Calculated properties

potassium oxopentachlororhenate(V) (K2ReOCl5) [No. 62] was studied in r2SCAN+rVV10, where its E_f equals -1.68 eV per atom.

Within r2SCAN+U, K4 Mn1 O4 [No. 2] is found to have an E_f of -1.69 eV per atom.